Q: What does a tunnelling model on HSE06+SOC give for silicon contacted by amorphous Ti0.50Si0.50 (sample 17) with P in place of Si at site 1 of plane 5 (4 neighboring Si atoms)?
A: The log10 of the contact resistivity in Ω cm² is -9.52.

Task: estimate the a tunnelling model on HSE06+SOC result for silicon contacted by amorphous Zr0.50Si0.50 (sample 1) with Ga in place of Si at site 3 of plane 2 (4 neighboring Si atoms).
Answer: log10 of the contact resistivity in Ω cm² -9.01

Task: estimate the a tunnelling model on HSE06+SOC result for B_Si in the film at the a-Ti0.50Si0.50/Si interface (sample 7, site 11, neighbors: 7 Ti, 2 Si).
Answer: log10 of the contact resistivity in Ω cm² -8.51

Task: estimate the a tunnelling model on HSE06+SOC result for the Si/amorphous Ti0.50Si0.50 interface (sample 10) with Sb in place of Si at site 2 of layer 1 (neighboring atoms: 2 Ti and 2 Si).
Answer: log10 of the contact resistivity in Ω cm² -9.35

Q: What does a tunnelling model on HSE06+SOC give for silicon contacted by amorphous Ti0.50Si0.50 (sample 19) with Se in place of Si at site 1 of plane 2 (4 neighboring Si atoms)?
A: The log10 of the contact resistivity in Ω cm² is -9.27.

Task: estimate the a tunnelling model on HSE06+SOC result for B for Si in plane 2 (site 2, with 4 Si as neighbours) at a contact of amorphous Ni0.50Si0.50 on Si, sample 3.
Answer: log10 of the contact resistivity in Ω cm² -9.35

Q: What does a tunnelling model on HSE06+SOC give for As for Si in plane 2 (site 3, with 1 Ti, 3 Ge and 1 Si as neighbours) at a contact of amorphous Ti0.33(Si,Ge)0.67 on Si0.5Ge0.5, sample 4?
A: The log10 of the contact resistivity in Ω cm² is -9.25.

Task: estimate the a tunnelling model on HSE06+SOC result for the P-doped a-Ti0.50(Si,Ge)0.50/Si0.5Ge0.5 contact stack (wide sample 4, dopant occupying Ge site 6 in the film, next to 5 Ti, 1 Ge and 1 Si).
Answer: log10 of the contact resistivity in Ω cm² -8.78

Q: What does a tunnelling model on HSE06+SOC give for Ga for Ge in the film (site 6, with 3 Ti, 1 Ge and 2 Si as neighbours) at a contact of amorphous Ti0.33(Si,Ge)0.67 on Si0.5Ge0.5, sample 3?
A: The log10 of the contact resistivity in Ω cm² is -8.78.

Q: What does a tunnelling model on HSE06+SOC give for Se for Ge in plane 3 (site 3, with 3 Ge and 1 Si as neighbours) at a contact of amorphous Ti0.62(Si,Ge)0.38 on Si0.5Ge0.5, sample 4?
A: The log10 of the contact resistivity in Ω cm² is -9.15.

Q: What does a tunnelling model on HSE06+SOC give for substitutional S on the Si site (site 1, 3 Ge and 1 Si neighbors) in the film of an amorphous Ti0.50(Si,Ge)0.50 contact on Si0.5Ge0.5 (wide sample 1)?
A: The log10 of the contact resistivity in Ω cm² is -8.87.

Q: What does a tunnelling model on HSE06+SOC give for silicon contacted by amorphous Ti0.50Si0.50 (sample 8) with In in place of Si at site 3 of plane 5 (4 neighboring Si atoms)?
A: The log10 of the contact resistivity in Ω cm² is -9.30.